crystal, symmetry, functional, phonon free energy at 50 K [meV atom⁻¹], phonon free energy at 100 K [meV atom⁻¹], phonon free energy at 200 K [meV atom⁻¹], phonon free energy at 298 K [meV atom⁻¹], phonon free energy at 600 K [meV atom⁻¹], phonon free energy at 1000 K [meV atom⁻¹]
triclinic C20H20CoN2O8, No. 2, r2SCAN+rVV10, 206, 205, 200, 192, 148, 53